| formula | space group | case | theory | result |
|---|---|---|---|---|
| SiGe₅Sb₈ | Pm, #6 | - | rev-vdW-DF2 | density of states within about 0.4 eV of the Fermi energy 0.310 states/eV per atom |
| Sc₅NiSb₃ | P6₃/mcm, #193 | - | GGA-PBEsol | density of states within about 0.4 eV of the Fermi energy 0.930 states/eV per atom |
| Si2CGe | Pm | -1.5% biaxial strain in the (001) plane | GGA-PBE | density of states within about 0.4 eV of the Fermi energy 0.122 states/eV per atom; ΔE vs. the undeformed cell 6.070 meV per atom; average of the two in-plane principal stresses (tension taken as positive) -4.195 GPa |
| PtCu₅Sn₆ | C2/m, #12 | +3% biaxial strain in the (001) plane | GGA-PBEsol | density of states within about 0.4 eV of the Fermi energy 0.349 states/eV per atom; ΔE vs. the undeformed cell 14.52 meV per atom; average of the two in-plane principal stresses (tension taken as positive) 4.179 GPa |
| Pd₂TeSe₃ | Pc, #7 | -4.5% biaxial strain in the (001) plane | r²SCAN+rVV10 | density of states within about 0.4 eV of the Fermi energy 0.356 states/eV per atom |
| Ta2Al3C4 | P63/mmc | - | LAK | density of states within about 0.4 eV of the Fermi energy 0.120 states/eV per atom |
| Ag₁₀Cu₂Sn₃Sb | Pm, #6 | +1.6% uniaxial strain along [010], other dimensions held | GGA-PBEsol | density of states within about 0.4 eV of the Fermi energy 0.259 states/eV per atom; ΔE vs. the undeformed cell 2.133 meV per atom; applied uniaxial stress (σ > 0 for tension) 2.279 GPa |
| Ti₂CrMoAl₁₂ | P4/mmm, #123 | +1.5% uniaxial strain along [100] | GGA-PBEsol | density of states within about 0.4 eV of the Fermi energy 0.425 states/eV per atom; spin polarization P close to the Fermi level 2.12 %; maximum atom-resolved spin moment 1.722 Bohr magnetons; ΔE vs. the undeformed cell 1.505 meV per atom; applied uniaxial stress (σ > 0 for tension) 2.271 GPa |